Calculated properties

Crystal; Symmetry; Case; Method; Calculated bandgap [eV]
ordered PbS₀.₇₅Te₀.₂₅; C2/m; -0.75% uniaxial strain parallel to [100]; MS-PBEl; 0.60
Ge₂AlTaO₆; R3; -; HSE06 hybrid DFT; 3.16